First-principles data

We ran MS1 on Y6In3O2(101) surface [I4/mmm] (13.7 Å film) and found that its work function φ is 2.6 eV.
We ran r2SCAN meta-GGA on the neutral Gd vacancy (20-fold site) in GdCo4B [P6/mmm] (36-atom cell) and found that its electronic density of states near the Fermi level (within about 0.4 eV) is 0.771 states/eV per atom, its spin polarization near EF is -52.00 %, its cell spin magnetic moment is 64.04 μ_B and its max. atomic spin moment ms is 6.824 μ_B.